{"compound": "Sc2N", "space_group": "#166", "method": "DFT-r2SCAN", "crystal elongation from the Wulff construction": 1, "flatness of the Wulff construction": 1.11, "average surface energy of the equilibrium crystal shape [J m⁻²]": 1.364, "energy of formation for a particle 5 nanometres in size [eV/atom]": -1.229}
{"compound": "Cs2Ag2ZrTe4", "space_group": "C222", "system": "neutral Ag vacancy", "method": "r²SCAN+rVV10", "net moment change per monovacancy (ΔM_vac) [μ_B]": 0.00}
{"compound": "CaCu3Se3", "space_group": "#148", "method": "DFT-r2SCAN", "density ρ [g/cm³]": 5.48, "energy above the convex hull of competing phases [meV per atom]": 47, "cohesive energy E_c [eV/atom]": 3.80, "DOS at E_F [per eV per atom]": 0.58}
{"compound": "Co25Ni4", "space_group": "#217", "system": "dilute Mg impurity", "method": "DFT-r2SCAN", "Mg solution enthalpy [eV]": -0.40, "solution energy of Mg referenced to its chemical potential at saturation [eV]": -0.07, "volume change per Mg solute atom [Å^3]": 4.7}
{"compound": "Ce3SiS2", "space_group": "#71", "system": "(105) surface plane", "method": "r²SCAN+rVV10", "surface energy σ [J m⁻²]": 0.96}
{"compound": "Ti2NbAlB8", "space_group": "#191", "method": "DFT-r2SCAN", "compression modulus [GPa]": 245}
{"compound": "Li3PdCu3", "space_group": "#107", "system": "(001) surface plane", "method": "RPBE", "DFT-RPBE adsorption energy E_ads of H [eV]": -0.47, "DFT-RPBE adsorption energy E_ads of S [eV]": -2.41, "difference in energy of adsorption (H minus S) at the GGA-RPBE level [eV]": 1.94}
{"compound": "MnFeGa2", "space_group": "#225", "system": "spin polarisation off", "method": "DFT-r2SCAN", "average volume per atom [Å3/atom]": 11.9}
{"compound": "MnSn2O6", "space_group": "#136", "method": "DFT-r2SCAN", "shear modulus [GPa]": 107, "Young's modulus E [GPa]": 276}
{"compound": "dolomite-type MgSn(BO3)2", "method": "DFT-r2SCAN", "depth of the electron polaron state below the conduction band minimum [eV]": 2.20, "stabilization energy due to electron self-trapping [eV]": 0.65, "electron self-trapping energy at a metal or metalloid site [eV]": 0.65}
{"compound": "PbSnTe2", "space_group": "#166", "method": "r²SCAN+rVV10", "density ρ [g/cm³]": 7.28, "energy above the convex hull of competing phases [meV per atom]": 5, "cohesive energy E_c [eV/atom]": 3.25}
{"compound": "Sn(CO3)2 (tin(IV) carbonate)", "space_group": "#148", "method": "r²SCAN+rVV10", "net spin moment [μB per atom]": 0.00}
{"compound": "o'-phosphorus pentoxide", "method": "DFT-HSE06", "theoretical E_g^dir [eV]": 7.44}
{"compound": "SmPdSn", "space_group": "#62", "system": "(100) surface plane", "method": "DFT-r2SCAN", "work function [eV]": 2.61}
{"compound": "A15 Ti3Ir", "space_group": "Pm-3n", "system": "(210) surface", "method": "DFT-r2SCAN", "surface energy σ [J m⁻²]": 2.16}
{"compound": "Ag16Be7NiGe8S32", "space_group": "#5", "method": "r²SCANh", "remark": "the magnetic order is undecided", "largest site-resolved magnetic moment [μ_B]": 1.50, "magnetization [T]": 0.02}